Simulation summary

When a free-standing 2D crystal of Sc2SSe2 is calculated with HSEsol, the theoretical electronic band gap is 2.13 eV.